First-principles data

When Cd2HgO3 [Cc] is calculated with r2SCAN+D3(BJ), the mean Hg–neighbor distance (2 nearest neighbors) is 2.108 Å and the mean Cd–neighbor distance (2 nearest neighbors) is 2.246 Å. When bismuth at the selenium position (Bi_Se) (site 3 of 4) in rhombohedral GaIn3Se4 [R3m] (1-in-16 replacement) is calculated with HSE06+D3(BJ) (remark: doubtful: it includes the strain energy of another functional's geometry), the substitution energy is 2.2 eV. When CdS0.8Te0.2 (alloy, wurtzite, P63mc) is measured, the optical gap is 2.0 eV (film, direct allowed transition, optical transmission). When tetragonal Cd5S4Te [I-4m2] is calculated with HSE12, the computed electronic band gap is 1.6 eV. When tetragonal scandium monogermanide (ScGe) [I41/amd] is calculated with DFT-PBEsol, the average DOS within approximately ±0.2 eV of the Fermi level is 0.700 states/eV per atom. We ran r2SCAN+SOC on tetragonal Zn5Zr4Ca [P4/mmm] (remark: doubtful: it includes the strain energy of another functional's geometry) and found that its formation energy from the elements is -0.3 eV atom⁻¹. When the (0001) face of rhombohedral Sn2Pd4Mg [R-3m] (14.5 Å thin film) is calculated with DFT-HSE06, the E_vac − EF is 4.3 eV. We ran mBEEF on a neutral vanadium-on-silicon antisite defect (6-fold site) in hexagonal VTaSi [P-62m] (27-atom supercell, referenced to the pure elements) (remark: doubtful: it includes the strain energy of another functional's geometry) and found that its formation enthalpy is 2.4 eV. We ran DFT-r2SCAN on Sb substituting for Sn in Mg6Ag5Sn [Immm] (1 in 4) and found that its average distance from the dopant site to its 14 nearest neighbors is 3.163 Å and its change in cell volume per atom is 0.242 %. We ran DFT-PBEsol on the (100) face of orthorhombic CoHf3Ge2 [Pnma] (5.3 Å thin film) and found that its specific surface energy is 2.0 J/m². When rhombohedral GaFe8Sc3 [R3m] is calculated with DFT-PBEsol, the bulk modulus B0 is 162 GPa. When tetragonal InV2 [I4/mmm] is calculated with DFT-PBEsol, the mean atomic volume is 16 Å³/atom. When gallium at the aluminum position (Ga_Al) in rhombohedral AlCe3C [R-3m] (1-in-7 replacement) is calculated with DFT-PBEsol, the average DOS within approximately ±0.4 eV of the Fermi level is 2.835 states/eV per atom, the spin polarisation near the Fermi level is 24.90 %, the total spin moment per cell is 8.492 μB and the highest spin magnetic moment among all atomic sites is 0.312 μB.